Calculations on ZnVTi<sub>2</sub> [P4/mmm] with rVV10 yield a D(E) averaged from about 0.2 eV below to about 0.2 eV above E<sub>F</sub> of 1.486 states/eV per atom and an average Fermi velocity of 2.362 10⁵ m/s. Calculations on NbPdAl [P63/mmc] with LDA+SOC yield a D(E) averaged from about 0.2 eV below to about 0.2 eV above E<sub>F</sub> of 0.734 states/eV per atom. With r2SCAN meta-GGA, we obtain for Au<sub>2</sub>RhSc [P4/mmm] (-1.5% uniaxial deformation along [110]) a D(E) averaged from about 0.2 eV below to about 0.2 eV above E<sub>F</sub> of 0.131 states/eV per atom, an energy difference ΔE with respect to the unstrained lattice of 1.217 meV per atom and a uniaxial tensile stress (negative in compression) of -1.973 GPa. Calculations on MgZr3 [I4/mmm] (+1.5% biaxial strain in the (001) plane) with DFT (PBEsol) (remark: doubtful: the average over energy may be far from the value at the Fermi level itself, and can even change the other way) yield a D(E) averaged from about 0.2 eV below to about 0.2 eV above E<sub>F</sub> of 0.805 states/eV per atom.